Simulation summary

## Cd2SSe (space group C2/m), +0.75% biaxial strain in the (100) plane
revPBE+D3(BJ) results
calculated direct band gap: 0.559 eV

## Ge4SSe3 (space group Pm), -0.8% biaxial strain in the (001) plane
rev-vdW-DF2 results
unit-cell edge length a: 4.354 Å
lattice parameter b: 3.807 Å
lattice constant c: 10.94 Å
ρ_calc: 5.124 g/cm3
mean nearest-neighbour distance: 2.538 Å
shortest bond length from Ge to its first coordination sphere: 2.437 Å

## PbGe9 (space group R3m)
GGA-PBE results
E_form: 0.09 eV atom⁻¹

## Sb2STe2, 2D slab, +2.25% biaxial strain in its plane
PBE+D2 results
remark: doubtful: the k-points may have missed a band edge, or a crossing of bands
E_vac − E_CBM: 5.05 eV

## Ca2TiRuO6 (space group Pmm2)
GGA-PBE results
remark: doubtful: it includes the strain energy of another functional's geometry
E_form: -2.40 eV atom⁻¹

## lithium tantalate (space group Cmcm), -1% biaxial strain in the (100) plane
GGA-PBEsol results
distance from Li to its farthest first-shell neighbor: 2.062 Å
ε_⊥ (normal to the (100) plane): 0.851 %

## Ge3N4 (space group P31c), -0.5% biaxial strain in the (0001) plane
LDA results
unit-cell edge length a: 8.124 Å
lattice constant c: 5.924 Å
ρ_calc: 5.374 g/cm3
mean nearest-neighbour distance: 1.818 Å
shortest bond length from N to its first coordination sphere: 1.811 Å
distance from N to its farthest first-shell neighbor: 1.835 Å
measured: unstrained Ge3N4 (α, P31c): a = 8.196, c = 5.93 Å, density = 5.25 g/cm³

## HgTiNSb (space group P3m1)
GGA-PBE results
unit-cell edge length a: 4.356 Å
lattice constant c: 5.954 Å
ρ_calc: 6.522 g/cm3
mean nearest-neighbour distance: 2.192 Å
shortest bond length from Sb to its first coordination sphere: 2.756 Å
distance from Sb to its farthest first-shell neighbor: 3.134 Å

## GdPt2Si2 (space group I4/mmm)
r2SCAN+D3(BJ)-ATM results
magnetic moment per atom: 1.44 Bohr magnetons per atom

## C14 HfFe2, at 5 GPa
LDA (VWN) results
density of states within about 0.4 eV of the Fermi energy: 1.117 states/eV per atom
spin polarisation near the Fermi level: -8.92 %
maximum local spin moment: 1.480 μ_B

## HfWC (space group P3m1)
r²SCAN results
frequency of the lowest Γ-point optical mode (negative values denote imaginary frequencies): 118.0 cm^-1

## Zn2PCl (space group P3m1)
PBE+D3(BJ) results
bulk modulus B: 39 GPa

## Re11MnSi4 (space group Amm2)
GGA-PBE results
maximum local spin moment: 2.260 μ_B

## Zr2Ti3N5 (space group R-3m), at 1.5 GPa
BLYP results
density of states within about 0.2 eV of the Fermi energy: 0.398 states/eV per atom

## Ta3VSe8 (space group P3m1)
PBE+D3(BJ) results
density of states within about 0.4 eV of the Fermi energy: 0.609 states/eV per atom
spin polarisation near the Fermi level: -8.05 %
maximum local spin moment: 0.844 μ_B

## Sn2Ge2S3Se3 (space group C2/m)
GGA-PBEsol results
density of states within about 0.2 eV of the Fermi energy: 0.372 states/eV per atom